DFT results

Hf2NbSe3Te3 (P3m1), -1% biaxial strain in the (0001) plane by r2SCAN+rVV10 => volume 26 Å³ per atom
tetragonal Sc<sub>5</sub>Ag<sub>4</sub>Al (P4/mmm, No. 123), under biaxial strain of +0.75% in the (100) plane by DFT-HSE06 => volume 20 Å³ per atom
Sr3HgSb2O9 (P-3m1) by DFT-r2SCAN => volume 14 Å³ per atom
LiIrF6 (R-3m) by PBEsol+SOC => net magnetic moment 0.1 μB per atom
hexagonal BP (P6<sub>3</sub>/mmc, No. 194), +1.5% (0001) biaxial strain, out-of-plane dimension fixed by DFT-r2SCAN => calculated band gap 0.9 eV [lab value: unstrained BP (adamantine, F-43m): band gap 2.0 eV (300 K)]
monoclinic La<sub>4</sub>Zn<sub>4</sub>Al<sub>3</sub>In (Pm, No. 6), [100] axis strained uniaxially by -2.25% by DFT-r2SCAN => lattice constant a 7.577 Å, lattice constant b 4.710 Å, lattice constant c 7.886 Å, density 5.978 g/cm³, mean distance to the nearest neighbour 2.849 Å, shortest distance from In to its first shell of neighbours 2.742 Å
monoclinic Nb<sub>6</sub>Cr (C2/m, No. 12), under biaxial strain of +2% in the (010) plane by DFT-PBEsol => calculated band gap 0.0 eV
CrB-type ScSi (Cmcm), +2% biaxial strain in the (100) plane by mBEEF => volume 19 Å³ per atom